Computed values

Task: estimate the r2SCAN0 result for RbKCu4Cl4I2 (No. 6) (+1.5% biaxial strain parallel to (100)).
Answer: theoretical smallest direct gap 4.399 eV

Q: What does hybrid DFT (HSE06) give for ilmenite CdSnO3 (No. 148) (uniaxial ε_[11-20] = +2%, ε_⊥ = 0)?
A: The theoretical smallest direct gap is 2.757 eV, the energy relative to the unstrained cell is 4.345 meV/atom and the uniaxial stress, positive in tension is 5.318 GPa.
In the lab, unstrained CdSnO3 (ilmenite, R-3) shows a band gap of 3.07 eV.